DFT results

crystal; space group; system; method; electron work function [eV]
KZn2Sb2; #139; (103) face; r²SCAN; 4.2